With DFT (r2SCAN), we obtain for Ti3AlB4N2 (P6_3/mmc) a bulk modulus K of 266 GPa.
With r²SCAN+rVV10, we obtain for sodium arsenide (P6_3/mmc) a modulus of rigidity of 16 GPa and an elastic modulus (E) of 40 GPa.
With DFT (r2SCAN), we obtain for MgGeP2 (P41212) an average volume per atom of 23.0 Å³ per atom.
With hybrid DFT (HSE06), we obtain for ordered AlSb0.5P0.5 (P-4m2) a computed smallest direct gap of 1.22 eV and a bandgap calculated with spin–orbit coupling (SOC) of 1.04 eV.
Calculations on NiCu6Zn8 (P-3m1) (slab: large) with DFT (r2SCAN) yield a DFT-r2SCAN adsorption energy of atomic hydrogen of -0.46 eV, a DFT-r2SCAN adsorption energy of atomic sulfur of -1.71 eV and an E_ads(H) − E_ads(S) (r2SCAN) of 1.24 eV.
With r²SCAN+rVV10, we obtain for Na2AgMoCl6 (P-31c) a crystallographic density Dx of 3.20 g/cm3, an energy above the convex hull of competing phases of 19 meV per atom and an atomization energy per atom of 3.41 eV atom⁻¹.
With r²SCAN+U, we obtain for Na4Mn11O24 (P1) a modulus of rigidity of 48 GPa and an elastic modulus (E) of 118 GPa.
With r²SCAN+rVV10, we obtain for InSe (I4/mcm) a crystallographic density Dx of 5.88 g/cm3, an energy above the convex hull of competing phases of 98 meV per atom and an atomization energy per atom of 3.23 eV atom⁻¹. As measured, InSe (phase not stated) has a density of 5.55 g/cm³.
With DFT (r2SCAN), we obtain for TaRu3 (Pm-3m) an E_form of the lowest-energy stoichiometric antisite pair of 1.04 eV.
With DFT (r2SCAN), we obtain for Pd3Pb (Pm-3m) a modulus of rigidity of 50 GPa and an elastic modulus (E) of 134 GPa.
Calculations on BeSn(BO3)2 (R-3) with DFT (r2SCAN) yield a magnetization M of 0.00 μB per atom.
With DFT (r2SCAN), we obtain for the (100) facet of Ta10C9 (C2/m) a surface energy of 1.53 J m⁻².